DFT results

| compound | space group | theory | mixing enthalpy with respect to R-3m Pt3Cu2 and R-3m Pd3Cu2 [meV per atom] |
|---|---|---|---|
| PdPt5Cu4 | P2/m | HISS | -17.77 |